Simulation summary

formula, symmetry, system, functional, remark, result
α-cristobalite SiO2(101) with 2.4 OSiMe3 and 2.4 OH per nm², -, "N atom (in NH; bonded to H, and to C and Si of the surface; accepting an H bond from O, donating an H bond to O) of reacted NH (turned into CH4N (with CH3 from the slab, on Si)), coverage 0.61 per nm²", r²SCAN+rVV10, one of several forms of this termination; other products may be lower, bond length N-H 1.02 Å; bond length N-C (to the surface) 1.47 Å; bond length N-Si (to the surface) 1.75 Å; hydrogen-bond length from H to its acceptor (accepted from O) 1.67 Å; hydrogen-bond length from H to its acceptor (donated to O) 2.27 Å; height above the adsorbate-free surface's top heavy atom -2.0 Å
unpassivated germanium (100) in the p(2×2) tilted-dimer structure, -, "Cl atom (bonded to B; one of 2 alike) of intact adsorbed BCl3, adsorption density 0.78 nm⁻²", r²SCAN ΔSCF on r²SCAN+rVV10 geometries, "its lab check passed, but had no case like this; partly dissociated, with a bond stretched by over 18%; at best metastable, as a reacted form is lower", "core-level Cl 2p3/2 binding energy (from the vacuum level of the adsorbate-free surface, calibrated to one measured line) 203.89 eV"
"thermal ALD of ScSi on Sc/Si-terminated ScSi(010) (axes c < a < b) from Sc(Me-amd)Cp2, then SiCl4, then H2", -, "doses: 10 Pa for 2 s then 100 Pa for 10 s then 100 Pa for 10 s, with 5 s purges, Me-amd: N,N'-dimethylacetamidinate", a mean-field microkinetic model on optB88-vdW//rev-vdW-DF2 (worse than guessing on published processes), "this model missed its lab check; the model has no silicide that is richer in Si; the precursor already loosens a ligand as it lands; the model has no sink for the precursor's carbon, so any that stays limits growth; some by-products' volatility is assumed; saturation is unsure, as dense layers rebuild the surface; no growth of ScSi, with solid ScN favoured; that may be false, as this functional puts deposition too far uphill; not yet steady", net Sc growth per cycle (400 °C) 0.012 atoms/nm²
"indium dangling bond with two P neighbours and one O neighbour plus an added F atom, near a HfO2/InP(001) (In-terminated) interface", -, "1.0 Å inside InP from interface 2, where its bottom cation-terminated (001) surface meets HfO2", HSE06, one site in one model; the passivant also bonds to other atoms; its depth differs with its charge; this method missed its lab check, isotropic P-31 hyperfine coupling of the atom with the most spin (charge state +1) 791.7 MHz
theta-aluminium oxide, -, "potassium diffusing interstitially, path: the lowest for long-range travel along one line, charge +1", r²SCAN, a rival form or path lies close; not checked against measurements, migration barrier at a hydrostatic volume change of -1.5% 0.790 eV; migration barrier at a hydrostatic volume change of +1.5% 0.709 eV; migration barrier at -2% biaxial strain in the (001) plane 1.543 eV; migration barrier at +2% biaxial strain in the (001) plane 0.087 eV; migration barrier at -1% strain under uniaxial stress along [100] 0.872 eV; migration barrier at +1% strain under uniaxial stress along [100] 0.621 eV
gas-phase dissociative ionization e⁻ + Y(allyl)3 → Y(allyl)2⁺ + allyl + 2 e⁻, -, -, B2GP-PLYP-D3(BJ)//ωB97X-D3(BJ), not checked against measurements, thermochemical threshold energy at 0 K 8.28 eV
monoclinic ZrO2, P21/c, "F on O's site next to N on O's site, charge +1, spin 1/2, on the O site with 3 Zr at a mean 2.09 Å and the O site with 3 Zr at a mean 2.09 Å, about C1 symmetry, nucleus: O with 3 Zr at 2.05 to 2.19 Å, 2.8 Å from the atom with the most spin", r²SCAN on HSE06 geometries, this charge is never the stable one, quadrupole coupling eQVzz/h of ¹⁷O -0.65 MHz; net spin on the atom (in its Voronoi cell) 0.035 electrons
amorphous Ga-Zn oxide (Ga:Zn = 1:2), -, "O atom (bonded to 1 Ga and 2 Zn; 3.88 Å from the defect) at interstitial H (charge -1; as a hydroxyl; nearest metals Zn at 2.4 Å, Zn at 2.4 Å, Ga at 2.5 Å, Zn at 2.9 Å and Zn at 3.1 Å)", r²SCAN, "not checked against measurements; a learned potential made the glass; metals trap two of the electrons, and in HSE06 such forms are almost never as stable as charge +1; includes a lasting rearrangement of the glass; without the cell's charged background, about 0.2 eV higher per unit of positive charge; with the core hole its sign may differ", initial-state O 1s binding-energy shift (relative to its element's mean in the defect-free film) 0.00 eV; initial-state O 1s binding-energy shift (relative to the same atom without the defect) 0.08 eV
amorphous In-Ga-Zn-O (In:Ga:Zn = 1:2:1), -, "Ga atom (neighbours O at 1.95, 1.95, 1.97 and 2.11 Å; H at 1.58 Å; nearest metal Zn at 2.87 Å; 1.58 Å from the defect) at an O vacancy holding two H (charge 0; as two H on metals; the missing O was bonded to 1 In, 1 Ga and 1 Zn; nearest metals Zn at 1.8 Å, Ga at 2.1 Å, In at 2.6 Å, Ga at 3.1 Å and Ga at 3.2 Å)", r²SCAN ΔSCF, not checked against measurements; a learned potential made the glass, core-level Ga 2p binding-energy shift (relative to its element's mean in the defect-free film) 0.04 eV
Zr in place of one Al atom 5.4 Å below the Al-terminated Al3Ti(110) surface, -, -, rev-vdW-DF2, -, height of Zr above the clean surface's top atoms -5.24 Å; displacement of Zr from the lattice site 0.12 Å; distance from Zr to the nearest Al 2.79 Å; distance from Zr to the nearest Ti 2.86 Å; Bader charge of Zr 0.48 e; largest displacement of a host atom 0.20 Å
amorphous In-Ga-Zn-O (In:Ga:Zn = 2:3:1), -, "Zn atom (bonded to 4 O; 3.49 Å from the defect) at interstitial H (charge -1; as a hydroxyl; nearest metals Ga at 2.5 Å, In at 2.7 Å, Ga at 2.9 Å, In at 2.9 Å and Ga at 3.1 Å)", r²SCAN, "not checked against measurements; a learned potential made the glass; metals trap two of the electrons, and in HSE06 such forms are almost never as stable as charge +1; without the cell's charged background, about 0.2 eV higher per unit of positive charge; with the core hole its sign may differ", initial-state Zn 1s binding-energy shift (relative to its element's mean in the defect-free film) -0.30 eV; initial-state Zn 1s binding-energy shift (relative to the same atom without the defect) -0.07 eV
wolfram, Im-3m, "periodically ordered alloy containing 1 La_W per 16 W lattice sites, W15La (Pm-3m), neutral cell, [100] uniaxial tension with lateral and shear stresses relaxed", RPBE, -, true tensile stress (at 1% tensile strain) 3.40 GPa; true tensile stress (at 2.5% tensile strain) 7.98 GPa; true tensile stress (at 5% tensile strain) 14.3 GPa; true tensile stress (at 7.5% tensile strain) 19.0 GPa; true tensile stress (at 8.8% tensile strain) 20.4 GPa; true tensile stress (at 10% tensile strain) 21.2 GPa
aluminum in place of silicon close to where SiO2 meets the polar surfaces of the 4H polytype of SiC, -, "1.3 Å into the amorphous SiO2 from interface 2, the C face, (000-1), of 4H-SiC against SiO2, at a site bonded to 1 C + 3 O", HSE06, one site in one model, "net spin moment (charge state 0) 1 μB; length of the Al atom's shortest bond, to O (charge state 0) 1.661 Å; intrinsic atomic orbital (IAO) charge of the Al atom (charge state 0) 1.33 e; largest Hirshfeld spin of one atom, on C (charge state 0) 0.46 μB"
HfO2/SiO2 on Si0.75Ge0.25(001) strained to Si, -, added N atom (bonded to 3 Si at 1.81 to 1.84 Å; 2.6 Å into the Si0.75Ge0.25 from the Si0.75Ge0.25/SiO2 interface at the channel's upper face) at N on Si's site with added H (charge 0; 3.2 Å into the Si0.75Ge0.25 from the Si0.75Ge0.25/SiO2 interface at the channel's upper face) in a stack, PBEsol ΔSCF on HSE06 geometries, atoms' shifts narrowly missed their lab check; one small model of the interface; the alloy is an ordered stand-in, "core-level N 1s binding energy (from the valence band maximum of Si0.75Ge0.25, calibrated to one measured line) 397.91 eV"
cleavage of the Hf–O bond by H3PO4 in water for the Hf(OH)2F-OHf(OH)3 cluster model of HfO2, -, "3 additional explicit waters, etchant concentration 1 mol/L, via initial coordination of the entering group to the metal", ωB97M-V/SMD//B3LYP-D4, "this method missed its lab check; the metal has fewer neighbors than in many solids, so may react far more easily than its film; the metal may hold too few waters; ωB97M-V's barriers on metals are below measured ones; forms with a further bridge, which can be much lower, were left out", "Gibbs energy barrier at 25 °C (largest rise from the reactants or any minimum reached first) 51.3 kJ/mol; log10 of the Eyring rate per bond in s⁻¹ (25 °C, 1 mol/L of etchant) 3.8"
m-hafnium dioxide, -, "tin–strontium complex (Sn_Hf–Sr_Hf), charge -1, spin 1/2, about C1 symmetry, nucleus: Hf with 7 O at 2.03 to 2.29 Å, 2.14 Å from the atom with the most spin", DD-PBE0 on HSE06 geometries, this charge is never the stable one; the isotropic part lacks core polarization, isotropic ¹⁷⁷Hf hyperfine coupling a -5.69 MHz; axial ¹⁷⁷Hf hyperfine coupling b (A∥ = a + 2b) 1.39 MHz
sandwich of m-phase HfO2(010) between tungsten (110) slabs (oxygen content raised by 5.6 atoms per nm²), -, Hf atom (bonded to 6 O at 2.06 to 2.25 Å and 1 H at 2.15 Å; bonded to the added H; 2.7 Å into the monoclinic HfO2(010) from the electrode's outer plane) at interstitial H (1.3 Å outside the electrode's outer plane) in a stack, PBEsol ΔSCF on r²SCAN geometries, "atoms' shifts narrowly missed their lab check; one small model of the interface; a final state screened by an electron from the metal, up to 1 eV under the poorly screened one; the oxide's binding energies are probably too high", "difference of the Hf 4f binding energy from that of gaseous HfF4 (the solid's counted from the Fermi level, and the gas's from the vacuum level) -8.86 eV"
c-boron nitride, -, "carbon at the nitrogen position (C_N), total magnetic moment 0 μB for q = +1 and 1 μB for q = 0", HISS, such values missed their lab check, vertical emission energy if radiative (electron capture at charge +1) 4.76 eV; vertical photoionization energy (hole release from charge +1) 1.89 eV
clean (111) surface of iridium, -, "band of the wag of CH2 bonded to C and Ir (one mode per cell) at the reacting site after the step Pt(MeCp)Me3 → C9H15Pt* + H* (Pt(MeCp)Me3 dissociates at a C-H bond of the ring's methyl), 1.0 nm² surface cell", r²SCAN+rVV10, the product may have lower forms, share of the named motion in the band 59 %
bare InAs(110), -, "N atom (in H3N2; bonded to H and N, and to In of the surface) of the adsorbed product of the step N2H4 → NHNH2* + H* (N2H4 dissociates at a bond to H), coverage 0.64 per nm²", r²SCAN ΔSCF on r²SCAN+rVV10 geometries, "its lab check passed, but had no case like this; the product may have lower forms", "core-level N 1s binding energy (from the vacuum level of the adsorbate-free surface, calibrated to one measured line) 402.51 eV"
tetragonal SrTiO3, I4/mcm, "Os on Ti's site, charge 0, spin 1, about C1 symmetry, nucleus: Ti with 6 O at 1.89 to 2.02 Å, 3.94 Å from the atom with the most spin", PBEsol on HSE06 geometries, hardly checked against measurements for such a metal; some of the distortion may be the host's own, isotropic ⁴⁷Ti hyperfine coupling a 1.21 MHz; axial ⁴⁷Ti hyperfine coupling b (A∥ = a + 2b) -0.17 MHz
amorphous In-Ga-Zn-O (In:Ga:Zn = 4:1:1), -, "mean spectrum of 8 random O atoms, defect-free, melt-quenched sample 5, broadened by 1 eV, energy scale aligned to the experimental peak of ZnO", LAK with a full core hole on r²SCAN geometries, not checked against measurements; a learned potential made the glass, peak cross-section of the O K-edge absorption (1st of 2 peaks) 0.94 Mb; peak cross-section of the O K-edge absorption (2nd of 2 peaks) 0.77 Mb
bare Mo(110), -, "band of the Si-H stretch of SiH bonded to three Mo (2 modes per cell) at the reacting site after the step Si2H6 → SiH3* + SiH3*, 1.1 nm² cell", r²SCAN+rVV10, not checked against measurements; the product may have lower forms, "infrared intensity (per cell, field normal to the surface) 68 km/mol"
cubic yttrium(III) oxide, Ia-3, "antimony at the yttrium position (Sb_Y), Y sublattice position coordinated by 6 O atoms, mean separation 2.28 Å, total spin magnetization 0 μB (charge state 0), 1 μB (charge state -1), metastable state of the 0 defect", HISS, one charge is never the lowest (negative U); one vibration describes it poorly; from an extrapolated curve; such values missed their lab check, "Huang Rhys factor (charge -1, from the geometry of charge 0) 98"